Computed values

interstitial O solute at the [1-10] Σ11 (113) symmetric tilt grain boundary in C1 CoSi2, solute coverage of one atom per 0.94 nm² by DFT (PBEsol) (remark: not checked against measurements) => segregation energy of the most favorable segregation site, with respect to an interstitial site in bulk CoSi2 (negative for binding) -1.12 eV